InCuSSe (P3m1), (11-20)-oriented surface, 8.0 Å film by WC → ionization potential 4.99 eV
Cr3Si (Pm-3n), neutral Si-on-Cr antisite, 32-atom cell by DFT (PBEsol) → electronic density of states near the Fermi level (within about 0.4 eV) 0.693 states/eV per atom
Ni7IrGe2Si6 (Pm), neutral Si_Ge defect (next to 1 Ir, 5 Ni and 2 Si), 32-atom cell, from the pure elements by r2SCAN meta-GGA (remark: doubtful: it includes the strain energy of another functional's geometry) → formation enthalpy -0.45 eV
Al4Li3NaO8 (C2) by DFT (PBEsol) → direction-averaged optical dielectric constant 2.739, orientationally averaged refractive index in the long-wavelength limit 1.655
Ti2PBr (P-6m2), (11-20) surface, 6.7 Å film by DFT (PBE) → electronic density of states near the Fermi level (within about 0.2 eV) 0.872 states/eV per atom
TiZr2HfSi4 (Pm) by r2SCAN meta-GGA → electronic density of states near the Fermi level (within about 0.4 eV) 0.311 states/eV per atom
AlGa2P2As (P3m1), (11-20)-oriented surface, 7.9 Å film by r²SCAN+D3(BJ)-ATM → ionization potential 5.61 eV
InAg3 (C2/m), (1 0 0)-oriented surface, 5.0 Å film by optB88-vdW (remark: doubtful: it includes the strain energy of another functional's geometry) → surface energy per unit area 0.86 J/m^2